DFT results

Calculations on a Σ11(113) grain boundary in Cu with C in hole 1 and C for its roomy atom and S for its tight atom, in a 3-fold cell with PET-MAD (a learned potential, grain ang: 15, relaxed ang: 10) yield a per-defect segregation energy of -0.61 eV and an excess volume V_ex of 1.07 Å.
Calculations on O2 on V(110), with oxygen at 1/2 ML with HSE06 (VASP) yield an E_act (O2 diss.) of 0.12 eV, a dissociative adsorption energy of O2 of -8.48 eV and a surface work function (WF) before interaction with the incident O2 of 5.36 eV.
With r2SCAN (VASP, unrelaxed, cells: 4), we obtain for the Ga-doped a-Ti0.33Si0.67/Si contact (sample 4, dopant on Si site 2 in plane 2, with 4 Si neighbors) a ΔE_seg (bulk reference) of -0.54 eV and a change in n-type Schottky barrier height of 0.574 eV.
With r2SCAN (our DFT code, on a learned potential's structure), we obtain for a Σ5 (210) grain boundary in rhodium with fluorine replacing the host atom at the spacious site a specific resistance of 0.6 fΩ m².
With r2SCAN (VASP, relaxed, cells: 2, spin orbit: False), we obtain for the Sb-doped a-Ti0.50Si0.50/Si contact (sample 1, dopant on Si site 1 in plane 2, with 4 Si neighbors) a ΔE_seg (bulk reference) of -0.64 eV, a change in n-type Schottky barrier height of -0.086 eV and an extra volume due to the impurity atom of 10.3 Å^3.
Calculations on a (10-13) grain boundary in Ru with O in hole 1 and N for its tight atom with r²SCAN yield an excess volume V_ex of 0.805 Å and a specific resistance of 0.671 fΩ m².
With HSE06 (CP2K, on relaxed structures), we obtain for lithium hopping along the O-Si⁴⁺-O unit at site 30, with Si-O-Si bond angles of 161° and 154°, in model A of the SiO2/Si(001) interface (net charge +1) a migration energy of 0.9 eV.
Calculations on chemisorbed O on 1 ML Rh/Ru(0001) after dosing 10 L of O2 at 450 K with kinetic Monte Carlo on the mean of r2SCAN and BEEF-vdW yield an oxygen surface coverage of 0.33 ML.
Calculations on oxygen on a monolayer of Al on Mg on Al(111) at -3% strain with the mean of r2SCAN and BEEF-vdW (remark: a layer is far from its own lattice) yield an O adsorption energy at 1/4 ML coverage of -4.23 eV, an adsorption energy of oxygen on increasing the coverage from 1/4 to 1/2 ML of -4.34 eV and an E(swapped) − E(unswapped) for the top two layers under oxygen of -0.008 eV/atom.
Calculations on a Σ11(113) grain boundary in copper with carbon occupying interstitial position 2 with r²SCAN yield an excess volume V_ex of 0.715 Å and a specific resistance of 0.824 fΩ m².
Calculations on an O adlayer on a monolayer Ru film atop Pt on Pd(111) under an imposed strain of +0.8% with BEEF-vdW (VASP, free layers: 3, k points: 12, layers: 6, spin orbit: False) yield an O adsorption energy at 1/4 ML coverage of -3.01 eV.
With BEEF-vdW (Quantum ESPRESSO, free layers: 2, k points: 12, layers: 4), we obtain for O on Sc/Y/Sc(0001) (ε = +2%) (remark: a layer is far from its own lattice) an O adsorption energy at 1/4 ML coverage of -6.41 eV and an adsorption energy of oxygen on increasing the coverage from 1/4 to 1/2 ML of -6.51 eV.
With r2SCAN (VASP, relaxed, k points: 4), we obtain for the B_Si defect coordinated to 1 Ti and 4 Si at site 1 in plane 1 of Si/a-Ti0.50Si0.50 junction sample 23 a ΔE_seg (bulk reference) of -0.66 eV, a change in n-type Schottky barrier height of 0.125 eV and an extra volume due to the impurity atom of -7.85 Å^3.
Calculations on atomic oxygen on the Ir(111) surface following a 1 L O2 exposure at 450 K with kinetic Monte Carlo on BEEF-vdW (VASP) yield an oxygen surface coverage of 0.18 ML.
Calculations on the S-decorated Σ3(112) GB in Mo (interstitial position 1) with LDA (Quantum ESPRESSO, on a learned potential's structure, mesh ang: 31) yield a per-defect segregation energy of -1.00 eV and a grain boundary energy per unit area of -0.69 J m-2.
Calculations on O adsorbed on monolayer Rh on Ru/Os(0001) with HSE06 (our DFT code, free layers: 2, k points: 12, layers: 4, vacuum ang: 18) yield an O adsorption energy at 1/4 ML coverage of -1.84 eV and a ΔWF at 1/4 ML coverage of 0.72 eV.
Calculations on a grain boundary on the (10-12) plane in Ru with r2SCAN (VASP, on a learned potential's structure, cutoff ev: 450, mesh ang: 45, semicore: True) yield a grain boundary energy per unit area of 1.002 J m-2.
With HSE, we obtain for oxygen diffusion via Si⁰–Si¹⁺–O in Si(001)/SiO2 interface model A (entry 16: d(Si–Si) = 2.34 Å, ∠Si–O–Si = 139°) a formation energy with respect to the atom in crystalline silicon of -0.37 eV and a reaction energy of the hop of 4.46 eV.
With HSE06+SOC, we obtain for As for Si in plane 1 (site 2, with 1 Ti and 4 Si as neighbours) at a contact of amorphous Ti0.50Si0.50 on Si, wide sample 9 a ΔE_seg (bulk reference) of -1.04 eV and a change in n-type Schottky barrier height of -0.109 eV.
With PET-MAD (a learned potential), we obtain for P migration along the Si³⁺–O–Si⁴⁺ bridge at the Si(110)/SiO2 interface (model B, across site 26, ∠Si–O–Si = 138°) a formation energy with respect to the atom in crystalline silicon of 4.21 eV.
With the mean of r2SCAN and BEEF-vdW, we obtain for a -3%-strained thorium (111) surface with adsorbed O atoms an O adsorption energy at 1/4 ML coverage of -5.23 eV, an adsorption energy of oxygen on increasing the coverage from 1/4 to 1/2 ML of -5.18 eV, a ν(O–surface) at 1/4 ML coverage of 337 cm^-1 and an E(swapped) − E(unswapped) for the top two layers under oxygen of 0.00 eV/atom.
Calculations on P for Si in the film (site 3, with 5 Ti and 2 Ge as neighbours) at a contact of amorphous Ti0.62(Si,Ge)0.38 on Si0.5Ge0.5, sample 1 with HSE06+SOC yield a ΔE_seg (bulk reference) of -1.42 eV and a change in n-type Schottky barrier height of -0.084 eV.
Calculations on the second structural variant of the Σ19(116) boundary in molybdenum with LDA (Quantum ESPRESSO, on a learned potential's structure, grain ang: 14, mesh ang: 45, relaxed ang: 9) yield a grain boundary energy per unit area of 2.146 J m-2.
Calculations on the a-Ti0.33(Si,Ge)0.67/Si0.5Ge0.5 interface with As replacing Ge at site 1 of the amorphous film (1 Ti and 4 Ge neighbours, sample 2) with r2SCAN (VASP, relaxed) yield a ΔE_seg (bulk reference) of -1.02 eV, a change in n-type Schottky barrier height of -0.129 eV and an extra volume due to the impurity atom of 0.0308 Å^3.
With HSE06+SOC, we obtain for the in-film In-on-Si substitution with 4 Ti and 3 Si neighbours at the a-Ti0.50Si0.50-on-Si contact (site 10, wide sample 10) a ΔE_seg (bulk reference) of -1.71 eV and a change in n-type Schottky barrier height of -0.021 eV.
With the mean of r2SCAN and BEEF-vdW, we obtain for O2 on adsorbate-free Rh(111) an E_act (O2 diss.) of 0.00 eV, a dissociative adsorption energy of O2 of -3.86 eV and a surface work function (WF) before interaction with the incident O2 of 5.24 eV.
Calculations on a (31-40) grain boundary in ruthenium doped interstitially with carbon at position 2 with LDA (CP2K, on a learned potential's structure) yield a specific resistance of 0.841 fΩ m².
Calculations on Si hopping along Si¹⁺-O-Si⁴⁺ at a Si(110)/SiO2 interface, model A (across 8: Si-O-Si 135°) at -0.1% strain with HSE06 (CP2K, on a learned potential's structure) yield a formation energy with respect to the atom in crystalline silicon of 2.74 eV and a migration energy of 1.91 eV.
With LDA (VASP, on a learned potential's structure, mesh ang: 32), we obtain for the N-decorated Σ3(111) GB in Ir (interstitial position 2) a per-defect segregation energy of -1.50 eV.
With HSE06 (our DFT code, free layers: 2, k points: 12, layers: 4), we obtain for oxygen on a monolayer of Tc on Au(111) an O adsorption energy at 1/4 ML coverage of -4.58 eV and a ΔWF at 1/4 ML coverage of -0.48 eV.
With the mean of r2SCAN and BEEF-vdW, we obtain for oxygen on a monolayer of Al on Os on Pd(111) an O adsorption energy at 1/4 ML coverage of -4.78 eV, an adsorption energy of oxygen on increasing the coverage from 1/4 to 1/2 ML of -4.78 eV, a ΔE_ads(O, 1/2 → 1 ML) of -5.20 eV, a ΔWF at 1/4 ML coverage of 0.27 eV, a ν(O–surface) at 1/4 ML coverage of 466 cm^-1 and an E(swapped) − E(unswapped) for the top two layers under oxygen of 0.42 eV/atom.
Calculations on the P diffusion hop via O-Ge-O, with Ge on the Si⁴⁺ site, in SiO2/Si(001) interface model A (around site 28, ∠Si-O-Si = 148° and 148°) with HSE06 (VASP, on a learned potential's structure, spin orbit: False) yield a migration energy of 1.62 eV.